CsRbPb<sub>2</sub>I<sub>6</sub> (cesium rubidium lead iodide) (space group Pmn2<sub>1</sub>, orthorhombic) | r2SCAN | volume per atom 45 Å³/atom
S1 Sn1 Te1 (space group F-43m, cubic) | LAK (remark: doubtful: it includes the strain energy of another functional's geometry) | E<sub>form</sub> -0.2 eV/atom